First-principles data

G-phase Zr6Co7Al16 by r2SCAN -> calculated VBM–CBM gap 0.00 eV
monoclinic GePN3 in P21, #4 by HSE06 -> calculated VBM–CBM gap 5.49 eV
B2 MgPd, NM calculation by r2SCAN -> calculated VBM–CBM gap 0.00 eV
Ni5GeO4(BO3)2 in Pmc21 by r2SCAN+U -> calculated VBM–CBM gap 0.84 eV
monoclinic Ba2(O2)F2 in C2/m, #12 by HSE06 -> calculated VBM–CBM gap 5.06 eV
orthorhombic TiGeO4 in Cmmm, #65 by r2SCAN -> calculated VBM–CBM gap 1.69 eV
monoclinic yttrium tantalum oxide YTa3O9 in P21/m, #11 by GW (G0W0@HSE06) -> calculated VBM–CBM gap 5.65 eV
thortveitite-type Mg2P2O7 by HSE06 -> calculated VBM–CBM gap 7.50 eV